First-principles data

At the DFT-PBEsol level, the point defect Pt_Ir in orthorhombic TaIrSi in Pnma (substitution level 1/8) shows an electronic DOS in a window of about ±0.4 eV centered on the Fermi energy of 0.330 states/eV per atom. At the DFT-r2SCAN level, a neutral Ta vacancy in a sheet of TaMoS4 (36-atom cell) shows an electronic DOS in a window of about ±0.4 eV centered on the Fermi energy of 0.519 states/eV per atom.